Simulation summary

Task: estimate the DFT-PBEsol result for the band of the bend of OH bonded to Si (mixed with the Si-O stretch of OH bonded to Si; motion of the slab's own bonds; the 2nd highest in wavenumber of 3 such; one mode per cell) at the reacting site after the step Ta-O-H* + HfCl4 → Ta-O-HfCl3* + HCl (earlier: TaCl5 binds at O-H and loses Cl as HCl, then H2O replaces the grafted group's Cl with OH, releasing HCl (four times)) on (101) surface of α-cristobalite SiO2 with 4.9 Q³ silanols/nm² (computational cell 1.6 nm² in area) (remark: such values missed their lab check in r2SCAN+rVV10; the product may have lower forms).
Answer: ν̃_harm 941 cm^-1

Q: What does r2SCAN ΔSCF on r2SCAN+rVV10 geometries give for a surface Hf atom (bonded to 6 O, and to 2 F of the adsorbate; 1.3 Å below the adsorbate-free surface's top heavy atom) beside reacted XeF2 (split into Xe (with no bond to the surface) and 2 × F (on Hf)) on monoclinic HfO2(001) hydroxylated to 7.6 bridged OH groups/nm² (coverage = 0.95/nm2) (remark: its lab check passed, but had no case like this; its calibration, in a metal, may not carry over; other products may be lower; less sure for a transition metal in a compound)?
A: The Hf 4f7/2 BE (vs. E_vac of the adsorbate-free surface, one-point calibration to experiment) is 21.87 eV.